DFT results

Formula & Symmetry & Functional & Remark & Energy of mixing from RbKMg2Bi2 and RbKMg2Sb2 in the P4mm structure [meV/atom] \\
\hline
RbKMg₂BiSb & Imm2 & HSE06 & doubtful: it includes the strain energy of another functional's geometry & 1.210 \\